Within PET-OMat-S+D3(BJ) (machine-learned potential), a Sn substitutional on Ga (SnGa) (next to 4 As) in Ga3Al3P4As2 (P-4m2) (1 of 12 replaced) is found to have a substitution energy of 0.85 eV. A Ni substitutional on Al (NiAl) (3-fold site) in RhAl3 (P63/mmc) (1 of 24 replaced) was studied in HSE (remark: doubtful), where its substitution energy equals 0.03 eV. An Al substitutional on Sn (AlSn) in suredaite (PbSnS3) (1 of 8 replaced) was studied in HSE (remark: doubtful: it includes the strain energy of another functional's geometry), where its substitution energy equals -0.55 eV. Within GGA-PBEsol, Y substituting for Mg in MgCdZnO3 (C2/m) (1 in 6) is found to have a substitution energy of -1.58 eV. Within TM, a Ca substitutional on Cd (CaCd) in cinnabar cadmium telluride (1 of 12 replaced) (remark: doubtful: it includes the strain energy of another functional's geometry) is found to have a substitution energy of -2.35 eV. A Sn substitutional on Ga (SnGa) in Hf2Cu2Ga (P4/mbm) (1 of 6 replaced) was studied in vdW-DF2 (remark: doubtful: it includes the strain energy of another functional's geometry), where its substitution energy equals 0.30 eV. Within r²SCAN, a Co substitutional on Pb (CoPb) in pyrite-type lead dioxide (Pa-3) (1 of 8 replaced) (remark: doubtful: the run may have ended in a false, metastable or unconverged electronic or spin state) is found to have a substitution energy of 1.51 eV. A Sn substitutional on Ga (SnGa) in Co7Ga (Fm-3m) (1 of 4 replaced) was studied in r²SCAN, where its substitution energy equals 1.20 eV. A Pb substitutional on Ga (PbGa) in spinel zinc gallate (1 of 8 replaced) was studied in r2SCAN+rVV10, where its substitution energy equals 4.83 eV. Within r²SCAN, Te substituting for Pb in rock-salt PbSe (Fm-3m) (1 in 16) (remark: doubtful) is found to have a substitution energy of 2.39 eV. Within WC, a Ge substitutional on As (GeAs) (site 1 of 2) in Ga2Al2As3Sb (Cmm2) (1 of 12 replaced) (remark: doubtful: it includes the strain energy of another functional's geometry) is found to have a substitution energy of 1.23 eV. Within r²SCAN, a Sc substitutional on Zr (ScZr) (13-fold site) in Zr6CoSn2 (P-62m) (1 of 18 replaced) is found to have a substitution energy of -0.02 eV. Within PET-MAD-S 1.6 (machine-learned potential), a Rh substitutional on Ag (RhAg) in L12 Pt3Ag (Pm-3m) (1 of 8 replaced) is found to have a substitution energy of -0.32 eV. A Ge substitutional on In (GeIn) (next to 2 N) in In4N3As (Pmm2) (1 of 16 replaced) was studied in r²SCAN, where its substitution energy equals 0.52 eV. V substituting for Mo (site 2 of 2) in Ca3MoO6 (R-3) (1 in 4) was studied in GGA-PBEsol, where its substitution energy equals 1.63 eV. An As substitutional on Sn (AsSn) (site 6 of 7) in Sn7Ge2Si5 (Imm2) (1 of 14 replaced) was studied in r²SCAN, where its substitution energy equals 0.21 eV. Within PET-OMat-S (machine-learned potential), a Cd substitutional on Cu (CdCu) in B2 PdCu (Pm-3m) (1 of 16 replaced) is found to have a substitution energy of -0.46 eV. An In substitutional on Ga (InGa) (next to 2 As and 2 P) in Ga5P2As2Sb (C2) (1 of 15 replaced) was studied in rMS-RPBEl (remark: doubtful: it includes the strain energy of another functional's geometry), where its substitution energy equals 0.33 eV. Within GGA-PBEsol, a Si substitutional on Al (SiAl) in Fe2CoAl (Pmmm) (1 of 8 replaced) is found to have a substitution energy of -0.68 eV. Within AM05, a Cr substitutional on Fe (CrFe) in Fe2PtPdSi2 (P4mm) (1 of 8 replaced) (remark: doubtful: it includes the strain energy of another functional's geometry) is found to have a substitution energy of 1.08 eV. Within GGA-PBEsol, Zr substituting for Ti (next to 4 Co, 6 Ti and 4 W) in Ti4WCo3 (P4/mmm) (1 in 16) is found to have a substitution energy of 0.61 eV. Sb substituting for S (next to 3 Nb) in NbPtS4 (P-3m1) (1 in 16) was studied in MACE-MPA-0 (machine-learned potential) (remark: doubtful: it includes the strain energy of another functional's geometry), where its substitution energy equals 1.37 eV. An In substitutional on Nb (InNb) (5-fold site) in Ba2Nb5O9 (P4/mmm) (1 of 10 replaced) was studied in r2SCAN+SOC, where its substitution energy equals 2.87 eV. Within GGA-PBEsol, a Fe substitutional on Rh (FeRh) in CrRh3 (Pm-3m) (1 of 24 replaced) (remark: doubtful: two programs disagree under PBEsol) is found to have a substitution energy of 0.17 eV. Within r²SCAN, a Lu substitutional on Y (LuY) (site 1 of 3) in Y7Rh3 (P63mc) (1 of 28 replaced) is found to have a substitution energy of -0.11 eV. Within r2SCAN+SOC, an Ag substitutional on Pd (AgPd) (11-fold site) in BaPd4B (Pnma) (1 of 16 replaced) (remark: doubtful: it includes the strain energy of another functional's geometry) is found to have a substitution energy of 0.61 eV. Cu substituting for Fe (next to 1 B, 4 Fe, 1 Nb and 4 Ta) in TaNbFe2B2 (Amm2) (1 in 10) was studied in PET-OMat-S (machine-learned potential), where its substitution energy equals 0.53 eV. Within rev-vdW-DF2, a P substitutional on N (PN) (next to 4 Al and 2 In) in Sc2InAl3N6 (Pmm2) (1 of 24 replaced) (remark: doubtful: it includes the strain energy of another functional's geometry) is found to have a substitution energy of 3.63 eV. Within GGA-PBEsol, a Nb substitutional on Hf (NbHf) (12-fold site) in Hf6GeAs2 (P31m) (1 of 18 replaced) is found to have a substitution energy of 0.42 eV. A Sb substitutional on Cr (SbCr) in CuAl2-type dichromium boride (1 of 16 replaced) was studied in GGA-PBEsol, where its substitution energy equals 3.07 eV. Within HSE, a Ba substitutional on Zr (BaZr) in CdI2-type zirconium ditelluride (1 of 9 replaced) (remark: doubtful: it includes the strain energy of another functional's geometry) is found to have a substitution energy of 1.64 eV. A Sn substitutional on Sb (SnSb) (site 2 of 7) in Al8AsSb7 (P3m1) (1 of 21 replaced) was studied in PET-OMAD-S (machine-learned potential), where its substitution energy equals 1.05 eV.